Calculated properties

Task: estimate the HSE06 result for BaZn2GeSi in I4mm.
Answer: elastic stiffness c33 97.07 GPa, elastic stiffness c44 26.84 GPa, Poisson's ratio (Voigt–Reuss–Hill average) 0.263, v_L (polycrystal) 4.279 km/s, transverse elastic wave velocity in the polycrystal 2.428 km/s and Debye temperature (elastic) 290.3 K